{"compound": "zirconium nickel nitride (Zr4Ni2N)", "space_group": "Fd-3m", "method": "DFT (r2SCAN)", "shear modulus [GPa]": 75, "Young's modulus (Y) [GPa]": 193}